| Crystal | Symmetry | Theory | Remark | Result | measured |
|---|---|---|---|---|---|
| KLiS·3H2O | R3 | r2SCAN+rVV10 | - | computed minimum vertical gap between the valence and conduction bands 3.61 eV | - |
| high-pressure orthorhombic iron tetraphosphide | - | DFT-r2SCAN | - | net magnetic moment μ 0.00 Bohr magnetons per atom | - |
| Fe7CaO12 | Immm | r2SCAN+U | - | mass per unit volume 4.99 g/cm³; formation energy with respect to competing phases 130 meV per atom | - |
| CsMoSe2 | Immm | DFT-r2SCAN | - | average volume per atom 35.8 Å3/atom | - |
| Mn6Pt9Ga4 | C2/m | DFT-r2SCAN | - | mass per unit volume 13.57 g/cm³; formation energy with respect to competing phases 36 meV per atom; cohesive energy per atom 5.00 eV per atom; D(EF) 0.24 per eV per atom | - |
| VTiF6 | P312 | DFT-HSE06 | - | net magnetic moment μ 0.38 Bohr magnetons per atom | - |
| Ba2BC3N3 | Cm | DFT-r2SCAN | - | average volume per atom 18.7 Å3/atom | - |
| AuYO2 | P6_3/mmc | r2SCANh | - | net magnetic moment μ 0.00 Bohr magnetons per atom | - |
| magnesium aluminate spinel | Fd-3m | DFT-r2SCAN | - | mass per unit volume 3.58 g/cm³; formation energy with respect to competing phases -41 meV per atom; cohesive energy per atom 6.15 eV per atom | density 3.57 g/cm³ (spinel, polycrystal, Raytran spinel), cohesive energy 6.101 eV per atom |
| V4Hf5MgF30 | R-3 | r2SCAN+U | - | B0 9 GPa | - |
| FeIrGe | F-43m | DFT-r2SCAN | - | maximum local magnetic moment 3.08 μB; saturation magnetisation μ_0M_s 0.72 T; abs((N_↑ − N_↓)/(N_↑ + N_↓)) at EF 100 %; E(lowest non-FM order) − E(FM) 140 meV per magnetic atom | - |
| InCa2KBr6 | Amm2 | DFT-HSE06 | - | computed band gap 4.27 eV | - |
| CoReW2 | Cmcm | DFT-r2SCAN | - | formation enthalpy 0.15 eV per atom | - |
| Zn2RaRbSb4 | P4mm | r2SCAN+rVV10 | - | mass per unit volume 6.07 g/cm³; cohesive energy per atom 2.62 eV per atom; D(EF) 0.289 per eV per atom | - |
| Mn3PN4 | I-42m | DFT-r2SCAN | the magnetic order is undecided | net magnetic moment μ 0.00 Bohr magnetons per atom | - |
| Cr2MnNiO6 | R3 | r2SCAN+U | - | B0 223 GPa | - |